compound  system  theory  remark  +2/+1 ionization level above the VBM of bixbyite In2O3 [eV]  +1/0 ionization level above the VBM of bixbyite In2O3 [eV]
O vacancy with 2 N in place of 2 O beside it near the interface of amorphous Al2O3 on bixbyite In2O3(001)  0.1 Å into the amorphous Al2O3 from interface 1  HISS  one site in one model; a metastable level in HSE06; includes a wider rearrangement of the stack; the same calculation in HSE06 missed its lab check  2.25  2.16